Crystal, Symmetry, Case, Functional, Remark, Result
4H-silicon carbide, -, "C self-interstitial (C_i), 4H polytype, charge +1, spin 1/2, about C1 symmetry, nucleus: C with 4 Si at 1.84 to 1.89 Å, 2.79 Å from the atom with the most spin", r2SCAN on HSE06 geometries, in a test radical the isotropic part was over 25% off the all-electron value, "carbon-13 contact hyperfine coupling 23.5 MHz; dipolar part of the ¹³C hyperfine interaction, (A∥ − A_iso)/2 3.80 MHz"
C, Fd-3m, "interstitial C next to interstitial C, charge +1, spin 1/2, about C2h symmetry, nucleus: C with 4 C at 1.41 to 1.60 Å, 1.98 Å from the atom with the most spin, mean of 2 alike", PBEsol on HSE06 geometries, not a gapped ground state in this method, "carbon-13 contact hyperfine coupling 21.7 MHz; dipolar part of the ¹³C hyperfine interaction, (A∥ − A_iso)/2 2.00 MHz; Voronoi spin population of the atom 0.017 electrons"